rev-vdW-DF2 gives Al(CH3)3 on the Al-terminated (110) surface of γ-TiAl bearing 8.8 Cl atoms per nm² (lateral cell area: 1.37 nm²) (remark: the surface itself rearranges; the layer rearranges into a lower form than its reference; an adsorbed state may be short-lived; the layer has a lower arrangement that the search missed; the search may have missed a lower arrangement of the layer; may include a further rebuilding of the surface; the layer is metastable) a net charge of the adsorbed species by Bader analysis of 0.06 e, an adsorbate-induced work function change of -0.45 eV and a highest harmonic vibrational frequency of the adsorbate of 3071 1/cm.
rev-vdW-DF2 gives an ordered monolayer of the amine C12H27N (R-NH2 → RNH2*, R = dodecyl) on clean Ta(110) (areal density 3.72 nm⁻², 2-molecule supercell) (remark: this kind of calculation missed its lab check) a film thickness from the topmost atom of the uncoated substrate to the topmost atom of the monolayer, ignoring hydrogen of 12.3 Å.
r²SCAN+rVV10 with PBEsol's Born charges and ε∞ predicts that perovskite SrTiO3 with 4 Bi for Sr and 4 Sc for Ti in 8 formula units (one quasi-random cell, stress-free, space group Cc, pseudocubic axes a ≤ b ≤ c, single domain at 0 K and fixed strain) (remark: this method missed its lab check; the cell is polar, so this may be a frozen ferroelectric's response; omits the quantum motion that keeps real SrTiO3 non-polar) has a smallest principal static dielectric constant εs,min of 25.8, a second-largest eigenvalue of the total (electronic + ionic) dielectric tensor of 40.8 and an ε_static (largest eigenvalue) of 66.0.
DFT-r2SCAN gives B on Si's site next to Pt on Si's site in diamond cubic Si (space group Fd-3m) (net spin 1 μB at charge 0 and 0 μB at charge -1) (remark: such barriers missed their lab check, and real ones can be far lower) a Marcus barrier height for electron trapping at the defect with charge 0 of 0.07 eV and a non-radiative hole-capture barrier by Marcus theory, starting from charge state -1 of 0.71 eV.